With PBE0-D3(BJ)//ωB97X-D3(BJ), we obtain for the product complex (PC) for the ligand exchange HfHCl₃(g) + SiH₄(g) → HfH₂Cl₂(g) + SiH₃Cl(g) (calculated as a singlet) (remark: not checked against measurements) an enthalpy at 298 K relative to the separated reactants of 91.2 kJ/mol.

Calculations on C on N's site next to C on N's site in BN [F-43m] (in its lowest form at each charge) with r2SCAN (remark: one charge would lose its carrier to a band; not checked against measurements) yield a transition level above valence band (+1/0) of -0.21 eV, a pressure coefficient of the transition level's height above the valence band (+1/0) of -3 meV/GPa and a pressure coefficient of the transition level's depth below the conduction band (+1/0) of 6 meV/GPa.